DFT results

| crystal | space group | theory | calculated band gap E_g [eV] |
|---|---|---|---|
| ordered In0.25Al0.75As | P-43m | GGA-PBEsol | 1.30 |